HSE predicts that AsCdGaSe (space group No. 160) has a theoretical direct band gap of 0.939 eV and a harmonic mean of the directional hole effective masses of 0.132 m₀.
r²SCAN50+SOC predicts that titanium orthosilicate (space group No. 20) (in the SnSiO₄ lattice) has a theoretical direct band gap of 9.972 eV.